{"compound": "TbB3O6", "space_group": "Ibam, No. 72", "method": "r2SCAN meta-GGA", "D_calc [g/cm³]": 4.85}
{"compound": "HfScB4", "space_group": "P6/mmm, No. 191", "method": "r2SCAN meta-GGA", "D_calc [g/cm³]": 7.41, "decomposition energy ΔE_d (compound minus competing phases) [meV per atom]": 5, "cohesive energy E_c [eV atom⁻¹]": 6.86, "total DOS at the Fermi energy [per eV per atom]": 0.21}
{"compound": "Y4N3Br", "space_group": "R-3m", "method": "r2SCAN+rVV10", "D_calc [g/cm³]": 5.83, "cohesive energy E_c [eV atom⁻¹]": 5.96, "total DOS at the Fermi energy [per eV per atom]": 0.412}
{"compound": "AlBe2Rh", "space_group": "Fm-3m, No. 225", "method": "r2SCAN meta-GGA", "D_calc [g/cm³]": 5.65, "decomposition energy ΔE_d (compound minus competing phases) [meV per atom]": 299, "cohesive energy E_c [eV atom⁻¹]": 4.58, "total DOS at the Fermi energy [per eV per atom]": 0.32}
{"compound": "TaHfCP", "space_group": "Pm, No. 6", "method": "r2SCAN meta-GGA", "D_calc [g/cm³]": 11.78, "cohesive energy E_c [eV atom⁻¹]": 7.40, "total DOS at the Fermi energy [per eV per atom]": 0.127}
{"compound": "BeMgSi2P4", "space_group": "I-4, No. 82", "method": "r2SCAN meta-GGA", "D_calc [g/cm³]": 2.36, "decomposition energy ΔE_d (compound minus competing phases) [meV per atom]": 54, "cohesive energy E_c [eV atom⁻¹]": 3.98}
{"compound": "Pd9Mn2Sc", "space_group": "P4/mmm, No. 123", "method": "r2SCAN meta-GGA", "D_calc [g/cm³]": 10.17, "decomposition energy ΔE_d (compound minus competing phases) [meV per atom]": 5, "cohesive energy E_c [eV atom⁻¹]": 4.48, "total DOS at the Fermi energy [per eV per atom]": 0.71}
{"compound": "AlGaAuCuTe4", "space_group": "I-4, No. 82", "method": "r2SCAN+rVV10", "D_calc [g/cm³]": 6.38, "decomposition energy ΔE_d (compound minus competing phases) [meV per atom]": 26, "cohesive energy E_c [eV atom⁻¹]": 3.40}
{"compound": "AgPd3H4", "space_group": "Pbam, No. 55", "method": "r2SCAN meta-GGA", "D_calc [g/cm³]": 9.21, "cohesive energy E_c [eV atom⁻¹]": 3.13, "total DOS at the Fermi energy [per eV per atom]": 0.133}
{"compound": "Al5Rh3Li2", "space_group": "I4/m, No. 87", "method": "DFT (PBEsol)", "D_calc [g/cm³]": 5.71, "total DOS at the Fermi energy [per eV per atom]": 0.36}
{"compound": "V2Cu3Ag3Te8", "space_group": "R3m, No. 160", "method": "r2SCAN meta-GGA", "D_calc [g/cm³]": 5.88, "decomposition energy ΔE_d (compound minus competing phases) [meV per atom]": 36, "cohesive energy E_c [eV atom⁻¹]": 3.23}
{"compound": "Au3VTe4", "space_group": "P-43m", "method": "r2SCAN+rVV10", "D_calc [g/cm³]": 8.12, "decomposition energy ΔE_d (compound minus competing phases) [meV per atom]": 104, "cohesive energy E_c [eV atom⁻¹]": 3.44}
{"compound": "Bi5Rb11O12", "space_group": "Cm, No. 8", "method": "r2SCAN+rVV10", "D_calc [g/cm³]": 5.41, "decomposition energy ΔE_d (compound minus competing phases) [meV per atom]": 46, "cohesive energy E_c [eV atom⁻¹]": 3.44}
{"compound": "Ga4Al5", "space_group": "R-3m", "method": "r2SCAN meta-GGA", "D_calc [g/cm³]": 4.58, "decomposition energy ΔE_d (compound minus competing phases) [meV per atom]": 52, "cohesive energy E_c [eV atom⁻¹]": 3.21, "total DOS at the Fermi energy [per eV per atom]": 0.37}
{"compound": "HfMo2O8", "space_group": "Pmn21", "method": "r2SCAN+rVV10", "D_calc [g/cm³]": 4.25, "decomposition energy ΔE_d (compound minus competing phases) [meV per atom]": 38, "cohesive energy E_c [eV atom⁻¹]": 6.31}
{"compound": "ScSe2S", "space_group": "Cmcm, No. 63", "method": "r2SCAN+rVV10", "D_calc [g/cm³]": 4.86, "decomposition energy ΔE_d (compound minus competing phases) [meV per atom]": 95, "cohesive energy E_c [eV atom⁻¹]": 4.41, "total DOS at the Fermi energy [per eV per atom]": 0.14}